HSE06 gives B19 AuTi (ε$_{biax}$ = +1.5% in the (001) plane) a softest optical mode frequency at q = 0 (negative if unstable) of 72.14 cm-1.
PBEsol predicts that ZnIrTiMg (F-43m, #216) has a softest optical mode frequency at q = 0 (negative if unstable) of 111.7 cm-1, a λ$_{ep}$ of 0.520 and an electron mean free path at room temperature of 2.869 nm.
HSE06 predicts that InKO$_{2}$ (R-3m, #166) (using the KLuO$_{2}$ cell parameters) has a softest optical mode frequency at q = 0 (negative if unstable) of 97.79 cm-1.
PBEsol gives CuLaOS (P4/nmm, #129) (at 5 GPa) a softest optical mode frequency at q = 0 (negative if unstable) of 82.86 cm-1, an ε$_{∞}$ (isotropic average) of 7.833 and a direction-averaged n(0) of 2.799.
LDA gives Mg$_{2}$C$_{3}$ (C2/m, #12) (ε$_{biax}$ = -1.5% in the (100) plane) a softest optical mode frequency at q = 0 (negative if unstable) of 246.4 cm-1.
PBEsol predicts that Cu$_{2}$AuSbS$_{4}$ (I-42m, #121) (+2% strain applied along the [001] axis) has a softest optical mode frequency at q = 0 (negative if unstable) of 13.15 cm-1.
r2SCAN gives Ni2Ge (P63/mmc) (-1% biaxial strain in the (0001) plane) a softest optical mode frequency at q = 0 (negative if unstable) of 96.65 cm-1.
HSE06 predicts that Ti$_{2}$Lu$_{2}$O$_{7}$ (C2/m, #12) (+3% strain applied along the [001] axis) has a softest optical mode frequency at q = 0 (negative if unstable) of 102.0 cm-1.
SOGGA11 predicts that Cd$_{5}$Sr (P6/mmm, #191) (remark: doubtful: it relaxed to a cell whose proportions differ from the given one's by over 8%) has a softest optical mode frequency at q = 0 (negative if unstable) of 34.46 cm-1.
AM05 predicts that Ga$_{2}$Sc$_{2}$La (I4/mmm, #139) has a softest optical mode frequency at q = 0 (negative if unstable) of 111.2 cm-1.
r2SCAN predicts that AuPd$_{4}$ (Immm, #71) has a softest optical mode frequency at q = 0 (negative if unstable) of 62.30 cm-1.
PBEsol predicts that ordered GaP$_{0.4}$As$_{0.4}$Sb$_{0.2}$ (R3m, #160) (at 3 GPa) has a softest optical mode frequency at q = 0 (negative if unstable) of 35.94 cm-1.
PET-OMat-S (machine-learned potential) gives CsOsF6 (R-3) (+3% uniaxial strain along [1-100], other dimensions held) a softest optical mode frequency at q = 0 (negative if unstable) of 24.40 cm-1.
r2SCAN predicts that RhLaGe$_{3}$ (I4mm, #107) has a softest optical mode frequency at q = 0 (negative if unstable) of 99.82 cm-1.
PBEsol predicts that Ti2PdRhZn2In2 (P-4m2) has a softest optical mode frequency at q = 0 (negative if unstable) of -32.56 cm-1.
r2SCAN predicts that Al$_{3}$Co$_{4}$La (R-3m, #166) has a softest optical mode frequency at q = 0 (negative if unstable) of 85.07 cm-1.